Q: What does r2SCAN give for the sodium silver mercury fluoride Na₂AgHgF₈ in P-1?
A: The electron effective mass at 32° from the normal to the bc plane is 7.1 m_0 and the effective mass of electrons at an angle of 16° to [01−1] is 16 m_0.

Task: estimate the r2SCAN+rVV10 result for LiSr2PaS5 in Cmc21.
Answer: a-axis electron effective mass 4.5 m_0 and effective electron mass in the c direction 12 m_0